Computed values

Task: estimate the DFT (r2SCAN) result for the Y2Mo3N6 (0001) surface (space group P63/mcm, no. 193).
Answer: γ_surf 1.66 J/m²

Q: What does DFT (r2SCAN) give for the Bi3GeVMoO12 (021) surface (space group P1, no. 1)?
A: The γ_surf is 0.48 J/m².